## uranium chromium nitride (U2CrN3) (Immm, no. 71)
r2SCAN+SOC results
remark: doubtful
density of states within about 0.4 eV of the Fermi level: 0.828 states/eV per atom
largest spin moment on one atom: 1.628 μB
largest orbital moment on one atom, in size: 0.964 μB

## MgPd14In intermetallic (P4/mmm, no. 123), neutral Pd vacancy defect (site 4 of 5), 32-atom cell, from the pure elements
r2SCAN+SOC results
remark: doubtful: it includes the strain energy of another functional's geometry
defect formation energy: 1.05 eV

## Mg4VO5 (I4/m), (001) surface, 6.4 Å film
SevenNet-l3i5 (machine-learned potential) results
remark: not the ground state
surface energy: 0.84 J/m2

## Sc4AgZn intermetallic (P4/mmm, no. 123)
r2SCAN+rVV10 results
energy of formation: -0.20 eV/atom

## geikielite (magnesium metatitanate), Y on the Mg site, 1 in 8
DFT-HSE06 results
substitution energy: -0.85 eV

## SiC (silicon carbide) (R3m, no. 160), 2D form, 3 layers
TASK results
hole mass (harmonic mean over directions): 0.877 m_e

## VAu8 intermetallic (I4/mmm, no. 139)
PBEsol+DMFT results
remark: not the ground state
calculated band gap: 0.00 eV

## Co3IrAl3Ga intermetallic (Pmmm, no. 47)
DFT-r2SCAN results
net moment: 0.10 μB/atom

## Ba2CoReO6 (Fm-3m)
DFT-PBEsol results
remark: not the ground state
calculated gap between filled and empty levels: 0.000 eV

## lanthanum nickel phosphide (La2Ni3P4) (P-4m2, no. 115), Co on the Ni site (site 3 of 3), 1 in 12
DFT-r2SCAN results
lattice constant a: 4.027 Å
lattice constant c: 9.236 Å
mean distance from the doped site to its 4 nearest neighbours: 2.265 Å
change in volume per atom: -0.155 %

## Fe5Pt2Pd2Ni intermetallic (P4mm, no. 99), (110) surface, 7.5 Å film
DFT-r2SCAN results
surface energy: 2.14 J/m2

## NiAg2Cu4 intermetallic (R3m, no. 160), (11-20) surface, 5.3 Å film
EAM (force field) results
surface energy: 1.38 J/m2

## Ga7PAs2Sb4 (Imm2), neutral Ga vacancy (site 6 of 7), 28-atom cell
DFT-HSE06 results
calculated widest gap near the Fermi level: 0.570 eV
calculated gap between filled and empty levels: 0.000 eV

## Ag2TlAlS4 (I-4)
DFT-HSE06 results
energy of formation: -0.54 eV/atom

## SrCaNi3 (P3m1), (11-20) surface, 8.0 Å film
WC results
remark: doubtful: it includes the strain energy of another functional's geometry
surface energy: 1.30 J/m2

## indium gallium aluminum antimonide (InGa4AlSb6) (Pm, no. 6), neutral Ga-on-Sb antisite (site 5 of 6), 24-atom cell, from the pure elements
optPBE-vdW results
remark: doubtful: it includes the strain energy of another functional's geometry
defect formation energy: 0.74 eV